First-principles data

## VFeCoSi in F-43m
PBEsol+DMFT results
highest long-lived on-site d-electron moment in the paramagnetic (PM) phase: 0.692 Bohr magnetons
largest unscreened (instantaneous) d-shell local moment: 1.791 Bohr magnetons
quasi-particle mass in units of the bare band mass: 2.139

## ReTaS2Se2 in P3m1
rVV10 results
cell volume per atom: 20.6 Å3/atom

## Ga2InP3 in I-4m2, (001) biaxial strain, ε = -2.4%
DD-RSH-CAM results
calculated smallest valence-to-conduction band gap at the same k-point: 2.111 eV

## ordered ZnSe0.25Te0.75 in P3m1
GGA-PBEsol results
minimum optical phonon frequency ω_min at the Γ point (imaginary modes negative): 33.85 cm^-1

## CuHfP in P-6m2
GGA-PBEsol results
DOS within ~0.2 eV of EF: 0.097 states/eV per atom
VRH shear modulus G: 93.53 GPa
VRH Young's modulus: 238.6 GPa
elastic stiffness coefficient c11: 310.4 GPa
elastic stiffness coefficient c12: 150.0 GPa
elastic stiffness coefficient c13: 114.0 GPa

## copper germanium sulfide in Imm2, -2.25% [010] uniaxial strain
r²SCAN results
DOS within ~0.2 eV of EF: 0.070 states/eV per atom
strain energy per atom: 3.305 meV/atom
uniaxial tensile stress (negative in compression): -2.524 GPa

## SrBa2As2 in P-3m1
SOGGA results
elastic stiffness coefficient c33: 50.89 GPa
elastic stiffness coefficient c44: 18.60 GPa
Poisson's ratio (Voigt–Reuss–Hill average): 0.318
polycrystalline P-wave velocity: 3.313 km s⁻¹
polycrystalline shear wave velocity: 1.711 km s⁻¹
θD from elastic constants: 175.0 K

## In2SSeTe in P2_1/m
rVV10 results
ΔHf: -0.43 eV per atom

## ordered Si0.5Ge0.125Sn0.375 in R3m, (0001) biaxial strain, ε = +2%
r²SCAN results
remark: without LO-TO splitting
highest phonon wavenumber at q = 0 (without LO–TO splitting): 456 cm^-1

## InGaS3 in P21/m
rVV10 results
minimum optical phonon frequency ω_min at the Γ point (imaginary modes negative): 37.12 cm^-1

## NaLiMgSe2 in I-4m2
r²SCAN results
electron band mass: 0.24 m_0

## gallium(III) selenide in Pnma, fixed Sb2Se3 cell
r²SCAN+rVV10 results
calculated smallest valence-to-conduction band gap at the same k-point: 0.995 eV
experimental value: unstrained Ga2Se3 (α, sphalerite, F-43m): smallest direct gap = 2.1 eV

## Mg3Cu2Zn in Cmmm
GGA-PBEsol results
cell volume per atom: 15.7 Å3/atom

## CuHf2Sb3 in P-4m2
r²SCAN results
remark: without LO-TO splitting
highest phonon wavenumber at q = 0 (without LO–TO splitting): 172 cm^-1

## ZnCs2Cl2Br2 in I4/mmm
r²SCAN-L results
electron band mass: 0.53 m_0

## Ta4CN in I-4m2
r²SCAN results
calculated E_gap: 0.00 eV